First-principles data

r²SCAN run on wurtzite AlN co-doped with Sr (25% of cation sites) and Sn (25% of cation sites), zero stress, one Al₂₄Sr₁₂Sn₁₂N₄₈ special quasirandom structure (SQS) (remark: the same calculation in r2SCAN+rVV10 missed its lab check; the gap is narrow, which makes responses unsure) finished: optical permittivity perpendicular to c = 5.56, optical permittivity along c = 5.78
HSE run on tetragonal HfSiO₄ [No. 141], O monovacancy next to substitutional La on the Hf site, charge +2, spin 1/2, about C1 symmetry, nucleus: Si with 4 O at 1.60 to 1.65 Å, 1.65 Å from the atom with the most spin (remark: the defect's images may have set the spin's place) finished: net spin on the atom (in its Voronoi cell) = -0.009 electrons, net s spin on the atom (in its PAW sphere) = -0.003 electrons, net p spin on the atom (in its PAW sphere) = -0.007 electrons
r²SCAN run on cubic HfC [No. 225], sheared along [110] on (001), cell otherwise free to relax (remark: not checked against measurements) finished: engineering shear strain at the peak stress = 24.5 %
r2SCAN+rVV10 on rescaled r2SCAN geometries run on trigonal W₂C [No. 162], F trapped at a vacancy of C, most stable of the nonequivalent C vacancy sites (remark: not checked against measurements; includes the vacancy's move to another kind of site) finished: log10 of the vacancies per host atom needed to trap half of the F (100 °C) = -1.1, log10 of the vacancies per host atom needed to trap half of the F (400 °C) = -0.7, log10 of the vacancies per host atom needed to trap half of the F (800 °C) = -0.5
DD-r2SCAN run on rutile TiO2 [P42/mnm], vacancy of Ti, net spin 1 μB at charge -3 and 0 μB at charge -4 (remark: one charge is never the lowest (negative U); depends on the cell's size; the host also self-traps holes; such values missed their lab check) finished: vertical photoionization energy (hole release from charge -3) = 1.95 eV
HSE run on wurtzite GaN [P63mc], Ge on Ga's site next to Mn on Ga's site, in its lowest form at each charge (remark: it may have changed its form; not checked against measurements) finished: change in formation energy at -2% biaxial strain in the (001) plane (charge +1, Fermi level at the valence band top) = 60 meV
RPBE//rev-vdW-DF2 run on SiH₂I₂* → SiHI₂* + H* on tetragonal MoSi₂(112), Si-terminated, 1.8 C₆H₆ nm⁻² precoverage, in-plane cell area 1.65 nm² (remark: an adsorbed state may be short-lived) finished: reverse activation barrier from the separately adsorbed products = 1.16 eV
r²SCAN run on Y-doped antipolar orthorhombic Pbca Hf₀.₅Zr₀.₅O₂ with 12.5% Y on the cation sites and 3.12% charge-compensating O vacancies on the O sites, film constrained in plane to the (111) net of the polar phase, biaxially strained by +2%, own lowest-energy orientation, alloy modeled by one Hf₁₄Zr₁₄Y₄O₆₂ SQS (remark: not checked against measurements) finished: shortest edge of the pseudocubic cell = 5.123 Å, middle edge of the pseudocubic cell = 5.180 Å, longest edge of the pseudocubic cell = 5.285 Å
rev-vdW-DF2 run on F diffusion into the Nb(110) surface, F coverage 1.6 × 10¹⁴ cm⁻², on-surface → subsurface (to 2.15 Å depth), lowest-energy site for each (remark: not checked against measurements) finished: overall barrier (without zero-point energy) = 3.91 eV, zero-point correction to the barrier = 0.01 eV, rate prefactor (300 °C) = 2.2e+12 s⁻¹
harmonic transition-state theory on optB88-vdW//rev-vdW-DF2 run on reaction Mo((CH3)3CN)2* → Mo(CH3C(CH2)(CH3)N)((CH3)3CN)* + H* on Si-terminated Mo5Si3(110) (remark: the same calculation in rev-vdW-DF2 missed its lab check on barriers) finished: log10 of the forward rate constant in s⁻¹ (200 °C) = -2.3, log10 of the forward rate constant in s⁻¹ (300 °C) = 0.4, log10 of the forward rate constant in s⁻¹ (400 °C) = 2.3, log10 of the backward rate constant in s⁻¹ (300 °C, per site at unit coverages) = -4.3
RPBE ΔSCF on r2SCAN+rVV10 geometries run on bare Mo(110) surface, O atom (bonded to C, and to 2 Mo of the surface; one of 2 alike) of intact adsorbed Co(CO)3(NO), adsorbed at an areal density of 0.89/nm² (remark: its lab check passed, but had no case like this) finished: core-level O 1s binding energy (from the Fermi level, calibrated to one measured line) = 531.36 eV
RPBE on r2SCAN geometries run on cubic TaC [No. 225], substitutional Be on the C site (remark: not checked against measurements) finished: solution energy (against bulk Be and diamond) = 1.77 eV
HSE run on ordered Hf₀.₅Zr₀.₅O₂ [No. 7], substitutional La on the Zr site next to substitutional La on the Hf site, polar orthorhombic phase, Hf and Zr in alternate (001) planes, charge -1, spin 1/2, about C1 symmetry, nucleus: Zr with 7 O at 2.03 to 2.26 Å, 2.26 Å from the atom with the most spin (remark: this charge is never the stable one; the defect's images may have set the spin's place; the isotropic part lacks core polarization) finished: axial ⁹¹Zr hyperfine coupling b (A∥ = a + 2b) = -0.50 MHz
r²SCAN run on amorphous In-Ga-Zn oxide (In:Ga:Zn = 1:2:1), Ga atom (with a share of the trapped electrons; neighbours O at 1.89, 1.97 and 2.02 Å; H at 2.05 Å; nearest metal Ga at 2.40 Å; 1.69 Å from the defect) at an O vacancy holding one H (charge -1; as H on metal; the missing O was bonded to 1 In and 2 Ga; nearest metals Ga at 1.7 Å, Ga at 2.1 Å, Ga at 2.5 Å, In at 3.2 Å and In at 3.4 Å) (remark: such values missed their lab check; a learned potential made the glass; metals trap two of the electrons, and in HSE06 such forms are almost never as stable as charge +1; includes a lasting rearrangement of the glass) finished: quadrupole coupling C_Q of ⁷¹Ga = -32.8 MHz, field-gradient asymmetry η = 0.26
GGA-PBEsol run on Cu solute atom at the Σ9 (114) symmetric tilt grain boundary about the [11̄0] axis in body-centred cubic W, one solute per 0.85 nm² of boundary area (remark: the same calculation in r2SCAN missed its lab check) finished: segregation energy from a substitutional site in bulk W (negative if bound) (most stable site) = -1.17 eV
ωB97X-D3(BJ) run on gaseous CrCp(CO)(NO)⁻, doublet, anion of: carbonyl(cyclopentadienyl)(nitrosyl)chromium finished: Hirshfeld spin population on the carbonyl ligand = -0.20, Hirshfeld spin population on the nitrosyl ligand = -0.89
harmonic transition-state theory on optB88-vdW//rev-vdW-DF2 run on reaction Al(acac)* → Al* + acac* on Al-terminated Ni2Al3(10-11), acac: acetylacetonate (remark: the same calculation in rev-vdW-DF2 missed its lab check on barriers) finished: log10 of the forward rate constant in s⁻¹ (200 °C) = 3.8, log10 of the forward rate constant in s⁻¹ (300 °C) = 5.4, log10 of the forward rate constant in s⁻¹ (400 °C) = 6.5, log10 of the backward rate constant in s⁻¹ (300 °C, per site at unit coverages) = 2.9
r²SCAN run on cubic Y₂O₃ [No. 206], O self-interstitial next to the H interstitial, charge -1, C1 symmetry, local vibrational mode: the highest of 5, mainly a stretch of O-H (remark: rough, as the stretch pulls hard on its neighbours) finished: harmonic wavenumber = 2781 cm-1, harmonic wavenumber (D in place of the defect's H) = 2042 cm-1, harmonic wavenumber (¹⁸O in place of ¹⁶O at the defect's O) = 2769 cm-1
r2SCAN + one-dimensional multiphonon theory with HSE06 coupling run on alpha-Al₂O₃, substitutional C on the O site, μ_tot(q = +1) = 1 μB, μ_tot(q = 0) = 2 μB (remark: one charge is never the lowest (negative U); a lower electronic state was found; one vibration describes it poorly; from an extrapolated curve; such values missed their lab check badly, and real capture can be far faster) finished: direct multiphonon capture cross-section at 300 K (electron capture at charge +1) = 1.9e-14 cm²
ωB97M-V//ωB97X-D3(BJ) run on abstraction reaction Cl + Cu(Me-amd) → HCl + Cu(CH₃NC(CH₃)NCH₂) (gas phase), Me-amd: N,N'-dimethylacetamidinate (remark: this method missed its lab check on transition metals' reaction enthalpies) finished: reaction enthalpy at 298 K = -96.2 kJ/mol, Gibbs energy of reaction at 100 °C and 1 bar = -100.9 kJ/mol, Gibbs energy of reaction at 200 °C and 1 bar = -102.7 kJ/mol, Gibbs energy of reaction at 300 °C and 1 bar = -104.5 kJ/mol, Gibbs energy of reaction at 400 °C and 1 bar = -106.4 kJ/mol
r2SCAN+rVV10 with PBEsol's Born charges and ε∞ run on Ruddlesden–Popper (RP) compound Sr₄Hf₃O₁₀, (001)-oriented film under +2% biaxial strain, space group P21/c, axes of the ideal Ruddlesden-Popper cell with a ≤ b, single domain, 0 K, constant strain (remark: not checked against measurements; the Ruddlesden-Popper cell can't hold tilts that may lower it) finished: lowest principal static permittivity = 17.9, middle principal static permittivity = 26.9, highest principal static permittivity = 67.5
r2SCAN+rVV10 run on HfF₄(100) with an extra HfF₄ formula unit, added Hf atom (originally bonded to 6 F) carrying 1 NMe2 (the surface has 1 F fewer), surface area of 1.52 nm² per cell finished: Bader charge of the Hf atom = 2.74 e, total Bader charge of the ligands = -0.43 e, outward displacement of the Hf atom = 0.04 Å, length of the Hf atom's shortest bond to the surface = 2.08 Å, number of the Hf atom's remaining bonds to the surface = 4
r2SCAN+rVV10 run on clean InP (001) 2×4 mixed-dimer structure, reaction SbH3(g) → SbH2* + H* (dissociative adsorption; SbH2 goes to the In atom and H to the P atom) at the two atoms of one dimer (bare In and bare P), in-plane supercell area of 2.77 nm² (remark: not checked against measurements) finished: adsorption energy before reaction (negative if bound) = -0.54 eV, reaction energy (from the separated reactants to the product) = -1.26 eV
PBEsol on rescaled r2SCAN geometries run on hexagonal TaN [No. 189], P hopping between interstitial positions, in its equilibrium configuration P kicks out a host N atom and occupies its site (remark: not checked against measurements; the small cell strains the interstitial, raising its energy; the small cell strains the saddle, raising its energy; a lower path may have been missed) finished: migration barrier for diffusion along [001] (without zero-point energy) = 4.66 eV, migration barrier for diffusion along [001] (with zero-point energy from r2SCAN) = 4.65 eV
HSE06 on r2SCAN geometries run on amorphous InZnO_x (In/Zn = 1/3), O atom (bonded to 1 In and 3 Zn; 2.85 Å from the defect) at an O vacancy with one H 3.7 Å away (charge -1; as H on metal; the missing O was bonded to 4 Zn; the metals nearest to the vacant site are Zn at 1.3 Å, Zn at 1.7 Å, Zn at 1.7 Å, Zn at 2.8 Å and In at 3.3 Å) (remark: such values missed their lab check; a learned potential made the glass; it may ionize in a larger cell; metals trap two of the electrons, and in HSE06 such forms are almost never as stable as charge +1; includes a lasting rearrangement of the glass) finished: quadrupole coupling C_Q of ¹⁷O = 2.44 MHz
harmonic transition-state theory on RPBE//rev-vdW-DF2 run on reaction Sc(N(CH3)2)2* + H* → Sc(N(CH3)2)* + HN(CH3)2* on Sc/Si-terminated ScSi(010) (axes c < a < b) (remark: the saddle is only one stage's, and another may be higher; DFT didn't follow the whole path) finished: log10 of the backward rate constant in s⁻¹ (300 °C, per site at unit coverages) = 12.6
r2SCAN+rVV10 run on (2×4) mixed-dimer phase of the bare GaP(001) surface, neutral As atom on P's site, A = 2.36 nm² per surface cell finished: mean length of the As atom's bonds to the host (in the top atomic layer) = 2.49 Å, mean length of the As atom's bonds to the host (in the third atomic layer) = 2.50 Å, mean length of the As atom's bonds to the host (in the fifth atomic layer) = 2.45 Å, mean length of the As atom's bonds to the host (in the seventh atomic layer) = 2.43 Å
r2SCAN+rVV10//rev-vdW-DF2 run on atomic H adsorbed on Si-terminated Mo3Si(110) precovered with 3.7 PF3 per nm², 1.35 nm² cell (remark: the same calculation in rev-vdW-DF2 missed its lab check on clean surfaces) finished: formation energy (against H2(g)) = -0.19 eV, change in adsorption energy from the clean surface (positive if weaker) = -0.05 eV
rev-vdW-DF2 run on CH₃CO* dissociation into CH₃* and CO* on O-precovered Rh(111) (11.9 O/nm²), in-plane cell area 1.01 nm² (remark: this method missed its lab check on clean surfaces' barriers) finished: activation barrier from the adsorbed reactant = 1.29 eV, reverse activation barrier from the separately adsorbed products = 1.65 eV, energy of the transition state less that on the clean surface, both relative to the gas = 1.00 eV
PBEsol ΔSCF on r2SCAN+rVV10 geometries run on Ir(111) surface with a 1/4 ML (2×2) oxygen overlayer in fcc hollow sites, I atom (bonded to 3 Ir of the surface) of reacted TiI4 (split into I3Ti (on Ir and O) and I (on Ir)), adsorbed at an areal density of 0.98/nm² (remark: its lab check passed, but had no case like this; other products may be lower) finished: core-level I 3d5/2 binding energy (from the Fermi level, calibrated to one measured line) = 619.80 eV
HSE06 on r2SCAN geometries run on In-Ga-Zn oxide (amorphous, 3:2:1 metal atomic ratio), In atom (bonded to 5 O; 3.62 Å from the defect) at an O vacancy with one H 2.9 Å away (charge -1; as H on metal; the missing O was bonded to 1 In, 1 Ga and 2 Zn; the metals nearest to the vacant site are Ga at 1.7 Å, In at 1.9 Å, Zn at 2.2 Å, Zn at 2.3 Å and In at 3.6 Å) (remark: such values missed their lab check, which had only other elements; a learned potential made the glass; it may ionize in a larger cell; metals trap two of the electrons, and in HSE06 such forms are almost never as stable as charge +1) finished: quadrupole coupling C_Q of ¹¹⁵In = -210 MHz
HSE06 ΔSCF on r2SCAN geometries run on baddeleyite (ZrO₂), H interstitial next to substitutional Ta on the Zr site, charge 0, atom: O with 1 Ta at 1.96 Å and 2 Zr at 2.11 to 2.22 Å, 2.0 Å from the defect (remark: such values missed their lab check) finished: core-level O 1s binding-energy shift (relative to the same site in the perfect crystal) = 0.34 eV, core-level O 1s binding-energy shift (relative to the mean over O's sites in the perfect crystal) = 0.09 eV